First-principles data

According to rev-vdW-DF2, O atom adsorbed on Rh(111) at a PF3 precoverage of 3.0 nm⁻² (lateral cell area: 1.01 nm²) has a smallest bond length between O of the adsorbate and Rh of the surface of 1.98 Å.